Within CAM-B3LYP, monoclinic Hf₂ZrTiS₈ (hafnium zirconium titanium sulfide) in #6 is found to have a calculated electronic band gap of 3.95 eV. orthorhombic MgPb₄S₂Se₃ in #71 was studied in PBEsol (remark: doubtful: the cell and its end members may not have kept one structure), where its formation energy referenced to the Immm phases of MgPb₄S₅ and MgPb₄Se₅ equals 9.367 meV/atom. Within MACE-MPA-0 (machine-learned potential), trigonal Al₂Se₃TeTl₂ in #156 is found to have a mean atomic volume of 25.9 Å³/atom. monoclinic TaW₂Ru intermetallic in #12 was studied in SevenNet-l3i5 (machine-learned potential), where its mean atomic volume equals 16.1 Å³/atom.